Calculated properties

HSE06 hybrid DFT gives Y$_2$(SeO$_4$)$_3$ (Pbcn) a formation energy of -1.67 eV/atom. r2SCAN+rVV10 predicts that KScO2 (R-3m) has a mean surface energy of the equilibrium shape of 0.81 J/m², a share of the equilibrium shape on its main form of face of 87 %, a flatness of the equilibrium shape of 1, an elongation of the equilibrium shape of 1.05, a sphericity of the equilibrium shape of 0.84 and a formation energy of a 5 nm particle of -2.990 eV per atom. r2SCAN meta-GGA predicts that Ti$_3$H$_2$ (Immm) has a bulk modulus of 126 GPa. HSE06 hybrid DFT predicts that K$_3$Zn$_2$F$_7$ (I4/mmm) has a calculated least direct gap of 7.98 eV. r2SCAN meta-GGA gives MnCo$_5$Al$_2$ (I4/mmm) a formation energy of -0.29 eV/atom. r2SCAN meta-GGA gives RbAgZrS3 (Cmc21) a magnetic moment of 0.00 μB/atom. r2SCAN meta-GGA gives a (100) slab of AgAsS (Pnma) an adsorption energy of whole NH3 in r2SCAN of -0.63 eV. r2SCANh predicts that LaRhIn (P-62m) has a calculated band gap of 0.00 eV. RPBE predicts that a (0001) slab of Li$_4$PdSn (P3m1) has an adsorption energy of H by RPBE of -0.75 eV, an adsorption energy of S by RPBE of -2.78 eV and an adsorption energy of H less that of S by RPBE of 2.03 eV. r2SCAN meta-GGA gives a (001) slab of Pd$_2$Te (Pnma) (slab: large) an adsorption energy of O by r2SCAN of 2.16 eV, an adsorption energy of OOH by r2SCAN of 4.33 eV and an adsorption energy of O less that of OOH by r2SCAN of -2.17 eV. r2SCAN+rVV10 predicts that Zr$_8$ON$_2$ (C2/m) has a formation energy of -1.34 eV/atom. r2SCAN meta-GGA predicts that the (103) face of Rh2TbSi2 (No. 139) has a surface energy of 1.74 J/m2. RPBE predicts that a (111) slab of L12 FePt$_3$ (Pm$\bar{3}$m) (remark: on (111), next to Pt) has an energy of H2's fragments side by side in RPBE of -0.62 eV. r2SCAN meta-GGA predicts that K2SnO3 (Pnma) has a formation energy of -1.78 eV/atom. r2SCAN meta-GGA gives a (10$\bar{1}$) slab of Ti$_7$V(CO$_3$)$_{16}$ (P$\bar{1}$) a surface energy of 0.69 J/m2. r2SCAN meta-GGA predicts that Hf$_{48}$PN$_{15}$ (R$\bar{3}$) (spin polarisation off) has a formation energy of -1.00 eV/atom. r2SCAN meta-GGA gives a (102) slab of LaCuOS (P4/nmm) a surface energy of 0.65 J/m2. r2SCAN meta-GGA predicts that Cu$_2$SnSe$_2$S (Cmc2$_1$) has a formation energy of -0.35 eV/atom. r2SCAN+rVV10 predicts that Sr$_2$NiCu (P6$_3$/mmc) has a volume of 29.4 Å³/atom. r2SCAN+U gives Ba3Fe2O6 (R-3) a largest atomic moment of 3.67 μB, a magnetisation of 0.00 T and a lead of parallel spins over the best other order of -172 meV per magnetic atom. r2SCAN meta-GGA gives the (011) surface of Pt5Ge (C2/m) a surface energy of 1.57 J/m2. HSE06 hybrid DFT predicts that TlNbF6 (R-3) has a calculated band gap of 5.26 eV. HSE06 hybrid DFT gives Ba3Ga4O9 (R-3m) a calculated least direct gap of 3.84 eV and a calculated band gap with spin-orbit coupling of 3.77 eV. r2SCAN+rVV10 gives a (010) slab of Y$_3$GeSe$_2$ (Immm) a work function of 2.92 eV.